AuCoO2 (R-3m), (11-20) surface, 10.0 Å film by HSE12s -> largest on-site spin moment 3.070 Bohr magnetons
Nb5Mo (Cmmm, no. 65) by r2SCAN meta-GGA -> lattice parameter along the a axis 3.271 Å, cell length b 13.65 Å, lattice parameter c 4.712 Å, density 8.848 g/cm³, average nearest-neighbor distance ⟨dNN⟩ 2.764 Å, mean Nb–neighbor distance (8 nearest neighbors) 2.842 Å
Zn6Se4TeS (C222, no. 21) by r2SCAN meta-GGA -> polycrystalline transverse sound velocity 2.417 km/s, Debye temperature (elastic) 283.0 K
SrO3 (Aea2, no. 41) by HSE12 -> calculated energy gap 5.15 eV
NiTeO (P4/nmm, no. 129), Al_{Ni} defect, sublattice concentration 1/8 by DFT (PBEsol) (remark: doubtful) -> total magnetization of the cell 5.472 Bohr magnetons
NaMnCl3 (R-3), (10-11) surface, 16.2 Å film by r2SCAN+rVV10 (remark: doubtful: the result may have an error that comes from the set-up or the analysis) -> largest on-site spin moment 4.575 Bohr magnetons
MgSn3Zn4O8 (Pm), F substituting for O (site 8 of 8), 1 in 16 by r2SCAN+D3(BJ) -> calculated largest energy gap near the Fermi level 1.092 eV, calculated occupied-unoccupied gap 0.000 eV
FeCo6Pd2 (C2/m) by DFT (PBEsol) -> mean density of states in a window of roughly ±0.4 eV centred on EF 0.981 states/eV per atom, electron spin polarization in an energy window around EF -60.07 %, largest on-site spin moment 2.697 Bohr magnetons
HfRu2FeC (P2/m, no. 10), Nb_{Hf} defect, sublattice concentration 1/6 by HSE06 hybrid DFT -> mean density of states in a window of roughly ±0.4 eV centred on EF 0.245 states/eV per atom
Ca2PbBr6, neutral v_{Br} defect (next to 1 Ca and 2 Pb) in a sheet, 27-atom simulation cell by DFT-LDA (remark: doubtful) -> E_vac − E_VBM 5.02 eV
TiCo2NiSi5 (P3m1), neutral Ni-on-Co antisite (next to 5 Si and 3 Ti), 36-atom cell by r2SCAN-L -> mean density of states in a window of roughly ±0.4 eV centred on EF 0.371 states/eV per atom
TaWMo14 (P4/mmm, no. 123), neutral v_{Mo} defect (site 1 of 5), vs. pure elements, 32 atoms/cell by r2SCAN meta-GGA -> formation energy 3.59 eV
ZrWN (P4/nmm, no. 129) by HSE06 hybrid DFT -> mean density of states in a window of roughly ±0.4 eV centred on EF 0.709 states/eV per atom
CaMg2LaAg4 (R-3m, no. 166), neutral v_{La} defect, 32-atom simulation cell by r2SCAN meta-GGA -> mean density of states in a window of roughly ±0.4 eV centred on EF 0.512 states/eV per atom
ZrPtIn5 (P4/mmm), Cu substituting for Pt, 1 in 4 by DFT (PBEsol) (remark: doubtful) -> substitution energy E_sub 1.58 eV
La2ZrO5 (Cmcm, no. 63), Ca_{La} defect, sublattice concentration 1/8 by HISS -> calculated occupied-unoccupied gap 3.151 eV, total magnetization of the cell 1 Bohr magnetons, largest on-site spin moment 0.799 Bohr magnetons